We ran DFT (PBE) on In_Si (site 2 of 2) in Ba2AgSi3 [Fddd, #70] (sublattice concentration 1/12) and found that its substitution energy E_sub is 0.65 eV.

We ran DFT (PBE) on Ge_Ga (site 3 of 3) in Mg2ScGa3O8 [Cm, #8] (sublattice concentration 1/6) and found that its substitution energy E_sub is 2.02 eV.

When In_Pb (next to 4 S and 2 Te) in Pb6S3SeTe2 [P2/m, #10] (sublattice concentration 1/12) is calculated with DFT (PBE), the substitution energy E_sub is 0.59 eV.

We ran DFT (PBEsol) on O_N (site 4 of 6) in In4GaAlN6 [P3m1, #156] (sublattice concentration 1/18) (remark: doubtful) and found that its substitution energy E_sub is -2.27 eV.

We ran r2SCAN meta-GGA on In_Si in 3C-carborundum [F-43m, #216] (sublattice concentration 1/16) (remark: doubtful) and found that its substitution energy E_sub is 4.40 eV.

We ran SCAN on As_P (site 4 of 5) in Ga4AlP5 [Cm, #8] (sublattice concentration 1/15) (remark: doubtful: it includes the strain energy of another functional's geometry) and found that its substitution energy E_sub is 0.30 eV.

We ran DFT-LDA on Zn substituting for Cu (site 2 of 3) in RuCu3Al8 [C222] (1 in 9) and found that its substitution energy E_sub is 0.53 eV.

We ran r²SCAN+rVV10 on P_C (next to 6 Mo) in NbMo3C2N2 [P3m1, #156] (sublattice concentration 1/8) and found that its substitution energy E_sub is 0.32 eV.

When P_S (site 1 of 4) in Pb5Sn2S4Se3 [C2, #5] (sublattice concentration 1/8) is calculated with r2SCAN meta-GGA (remark: doubtful: it includes the strain energy of another functional's geometry), the substitution energy E_sub is 1.36 eV.

When Cl substituting for S (next to 3 Zr) in ZrMoS4 [P-6m2] (under -1.6% of biaxial strain in the (0001) plane, 1 in 16) is calculated with MACE-MPA-0 (machine-learned potential) (remark: doubtful: it includes the strain energy of another functional's geometry), the substitution energy E_sub is -1.13 eV.

When Br substituting for S (next to 2 Hf and 1 Sn) in HfSnS4 [Imma] (1 in 16) is calculated with SCAN (remark: doubtful: it includes the strain energy of another functional's geometry), the substitution energy E_sub is -0.47 eV.

When Br substituting for Te in BiSbSe2Te [R3m] (1 in 7) is calculated with DFT-LDA (remark: doubtful: it includes the strain energy of another functional's geometry), the substitution energy E_sub is -0.33 eV.

We ran r²SCAN+rVV10 on I substituting for Se (site 2 of 4) in NbW3Se8 [P-6m2] (1 in 24) and found that its substitution energy E_sub is 1.69 eV.

We ran SevenNet-0 (machine-learned potential) on P_O (4-fold site) in SrNbO3 [C2/m, #12] (sublattice concentration 1/18) (remark: doubtful) and found that its substitution energy E_sub is 4.49 eV.

We ran rev-vdW-DF2 on Bi_Ta in TaWS4 [P-6m2, #187] (sublattice concentration 1/4) and found that its substitution energy E_sub is 5.29 eV.

We ran PBE+D3 on Cd_Li in LiAuS [Fddd, #70] (sublattice concentration 1/8) (remark: doubtful: it includes the strain energy of another functional's geometry) and found that its substitution energy E_sub is 2.42 eV.

We ran MACE-MPA-0 (machine-learned potential) on O substituting for N (site 2 of 2) in Hf2TiN3 [C2/m] (1 in 15) and found that its substitution energy E_sub is -1.40 eV.

When In_Sn (site 1 of 2) in Sn2Si4CGe5 [P1, #1] (sublattice concentration 1/4) is calculated with SevenNet-0 (machine-learned potential) (remark: doubtful: it relaxed to a cell whose proportions differ from the given one's by over 8%), the substitution energy E_sub is -0.09 eV.

We ran DFT (PBE) on Cd_Ga in GaSb (gallium(III) antimonide) [P3m1, #156] (sublattice concentration 1/18) and found that its substitution energy E_sub is 0.51 eV.

When Sb substituting for Si in Cu2ZnSiSe4 [I-4] (1 in 4) is calculated with DFT (PBEsol), the substitution energy E_sub is 1.46 eV.

We ran PET-OMat-S (machine-learned potential) on Mo_Ti in Ti2CGe MAX phase [P63/mmc, #194] (sublattice concentration 1/16) and found that its substitution energy E_sub is 1.11 eV.

When Al_Cd (site 1 of 3) in Cd3HgSe4 [P3m1, #156] (sublattice concentration 1/12) is calculated with PET-MAD-S 1.6 (machine-learned potential), the substitution energy E_sub is -0.44 eV.

We ran DFT (PBE) on Zr_Sn in SnOS [P213, #198] (sublattice concentration 1/8) (remark: doubtful: it includes the strain energy of another functional's geometry) and found that its substitution energy E_sub is -5.47 eV.

We ran PET-OMat-S (machine-learned potential) on Sb_Ge in wurtzite SiGe (sublattice concentration 1/18) and found that its substitution energy E_sub is 0.70 eV.

When Si substituting for Ge in a sheet of Al2PbGeI2 (1 in 4) is calculated with MACE-MPA-0 (machine-learned potential), the substitution energy E_sub is 0.32 eV.

We ran DFT-LDA on Pb_Sb in anti-Th3P4-type La4Sb3 (sublattice concentration 1/12) (remark: doubtful: it includes the strain energy of another functional's geometry) and found that its substitution energy E_sub is 1.10 eV.

When Cd_Al in MgAlB4 [Immm, #71] (sublattice concentration 1/4) is calculated with MACE-MPA-0 (machine-learned potential), the substitution energy E_sub is 2.46 eV.

When Cr_W in HfWN2 [P-6m2, #187] (sublattice concentration 1/9) is calculated with DFT (PBEsol), the substitution energy E_sub is 0.41 eV.

When O_N in TiMoN2 [P-3m1, #164] (sublattice concentration 1/18) is calculated with DFT (PBE) (remark: doubtful: it includes the strain energy of another functional's geometry), the substitution energy E_sub is -1.74 eV.

When Mn substituting for Ru in LaRu2Al2B [P4/mmm] (1 in 8) is calculated with rev-vdW-DF2 (remark: doubtful: it includes the strain energy of another functional's geometry), the substitution energy E_sub is 0.93 eV.

We ran PET-MAD-S 1.6 (machine-learned potential) on Zr_In in YInN2 [P4/mmm, #123] (sublattice concentration 1/8) and found that its substitution energy E_sub is -4.68 eV.

We ran DFT (PBE) on F_O in sinoite (disilicon dinitride oxide) (sublattice concentration 1/6) and found that its substitution energy E_sub is 3.74 eV.